Calculated properties

When At1 O1 Tl3 (101̄0) (No. 194) (slab thickness = 12.4 Å) is calculated with EV93, the electron affinity is 2.59 eV.

We ran PBEsol on the (101̄0) facet of K-Na compound KNa₂ (No. 194) (slab thickness = 6.3 Å) and found that its DOS near EF (about ±0.2 eV) is 0.630 states/eV per atom.

We ran HSE06 on the La-Co-Bi compound La₄CoBi₂ (No. 65) and found that its formation energy is -0.65 eV per atom.

We ran r²SCAN on the (100) facet of Nb-W-Mo compound Nb₂WMo₆ (No. 12) (slab thickness = 6.1 Å) and found that its vacuum work function is 3.90 eV.

When Cd substituting for Sn in Cu5Sn (F-43m) (1 in 4) is calculated with LDA, the DOS near EF (about ±0.4 eV) is 0.374 states/eV per atom.

When a neutral Mg-on-In antisite defect (Mg_In) (next to 3 Ca and 6 Mg) in Ca-Mg-In compound CaMgIn (No. 157) (27-atom cell, chemical potentials of the pure elements) is calculated with PET-OMat-S (machine-learned potential), the defect formation enthalpy ΔHf is 0.95 eV.

When the (10-10) surface of SrCa2MgAu4 (R-3m) (7.2 Å film) is calculated with PBEsol, the γ_surf is 0.77 J/m^2.

We ran r²SCAN on Rb substituting for Ba in BaHOI (Pnma) (1 in 8) and found that its substitution energy is 4.72 eV.

We ran HSE06 on cubic titanium trialuminide (111) (slab thickness = 6.8 Å) and found that its DOS near EF (about ±0.2 eV) is 0.407 states/eV per atom.

When the (100) facet of Au-Sn compound AuSn (No. 62) (slab thickness = 13.0 Å) is calculated with PBEsol (remark: doubtful), the DOS near EF (about ±0.2 eV) is 0.355 states/eV per atom.

We ran HSE06 on a neutral Pd-on-As antisite in BaLaPd2As2 (P-3m1) (24-atom cell, from the pure elements) (remark: doubtful: it includes the strain energy of another functional's geometry) and found that its defect formation enthalpy ΔHf is 2.15 eV.

We ran BEEF-vdW on a neutral P-on-In antisite in InAl4PAs4 (Imm2) (50-atom cell, from the pure elements) (remark: doubtful: it includes the strain energy of another functional's geometry) and found that its defect formation enthalpy ΔHf is 1.86 eV.